{"formula": "CTl4Cl6O", "sg": "R3m", "xc": "TASK", "hole effective mass (harmonic mean over directions) [m0]": 1.228}
{"formula": "YbVO4", "sg": "I41/amd", "xc": "HLE17", "remark": "doubtful", "hole effective mass (harmonic mean over directions) [m0]": 4.882}
{"formula": "C4H8Cl2N8Zn", "sg": "No. 14", "case": "at 1.5 GPa", "xc": "PBEsol+D3", "hole effective mass (harmonic mean over directions) [m0]": 6.060}
{"formula": "Nb2SbO7F", "sg": "Cmmm", "case": "+1.5% biaxial strain in the (001) plane", "xc": "mBJ", "remark": "doubtful", "hole effective mass (harmonic mean over directions) [m0]": 2.872}